Simulation summary

Formula & System & Method & Remark & Thermodynamically stable charge state for EF at the GaAs valence band maximum [e] & Charge state with the lowest formation energy for EF at the CBM of GaAs [e] \\
\hline
an As vacancy with added 2 H near the interface of Al2O3 on Ga-terminated GaAs(001) & 1.7 Å into the GaAs from interface 1, the upper cation-terminated (001) face of GaAs against Al2O3 & TASK & one site in one model; shallow levels aren't counted; includes a wider rearrangement of the stack & 1 & -1 \\